{"formula": "CoPd₂Se₂(110) slab", "sg": "Ibam, No. 72", "case": "half a layer of Se termination above Pd", "xc": "r2SCAN", "WF [eV]": 4.88}